{"formula": "Th₉B₂C₄", "sg": "P2/m, No. 10", "xc": "r²SCAN", "magnetic moment [μ_B/atom]": 0.0}
{"formula": "Ba2Fe(CN)6", "sg": "P-3", "xc": "r²SCAN+rVV10", "magnetic moment [μ_B/atom]": 0.0}
{"formula": "PtRb₂C₄", "sg": "P3̄m1, No. 164", "xc": "r²SCAN+rVV10", "magnetic moment [μ_B/atom]": 0.0}
{"formula": "ZrLa₂CaO₆", "sg": "Ibca, No. 73", "xc": "r²SCAN", "magnetic moment [μ_B/atom]": 0.0}
{"formula": "AlZn₂CsTe₄", "sg": "Ama2, No. 40", "xc": "r²SCAN", "magnetic moment [μ_B/atom]": 0.0}
{"formula": "Ni₃CoFe₄", "sg": "P4/mmm, No. 123", "xc": "r²SCAN", "magnetic moment [μ_B/atom]": 1.9}
{"formula": "Ti₁₀MgH₈", "sg": "R3̄m, No. 166", "xc": "GGA-PBE", "magnetic moment [μ_B/atom]": 0.0}
{"formula": "SrAl₂O₇B₂", "sg": "R3̄c, No. 167", "xc": "HSE", "magnetic moment [μ_B/atom]": 0.0}
{"formula": "MnSbO₂F", "sg": "Cc, No. 9", "xc": "r²SCAN+U", "magnetic moment [μ_B/atom]": 0.0}
{"formula": "Y₄N₂S₃", "sg": "C2/m, No. 12", "xc": "GGA-PBE", "magnetic moment [μ_B/atom]": 0.0}
{"formula": "Ta₃Y₂C₅", "sg": "R3̄m, No. 166", "xc": "GGA-PBE", "magnetic moment [μ_B/atom]": 0.0}
{"formula": "Mo₂TiN₃", "sg": "P6₃/mmc, No. 194", "xc": "GGA-PBE", "magnetic moment [μ_B/atom]": 0.0}
{"formula": "GaBi₂Te₃Cl₃", "sg": "R3̄, No. 148", "xc": "r²SCAN+rVV10", "magnetic moment [μ_B/atom]": 0.0}
{"formula": "Bi2FeO2F4", "sg": "P21/c", "xc": "r²SCAN+U", "magnetic moment [μ_B/atom]": 0.0}
{"formula": "TaTiCrO₆", "sg": "P4₂nm, No. 102", "xc": "GGA-PBE", "magnetic moment [μ_B/atom]": 0.0}
{"formula": "InCd₂NaS₄", "sg": "Cm, No. 8", "xc": "r²SCAN+rVV10", "magnetic moment [μ_B/atom]": 0.0}